At the GGA-PBEsol level, ZrAuGa (11-20) (space group P-6m2) (film thickness 4.3 Å) shows a density of states within about 0.2 eV of the Fermi level of 1.231 states/eV per atom.
At the GAM level, the (11-20) surface of SrNiCuSi (space group P-6m2) (8.1 Å film) (remark: doubtful: it includes the strain energy of another functional's geometry) shows a surface energy of 1.07 J/m².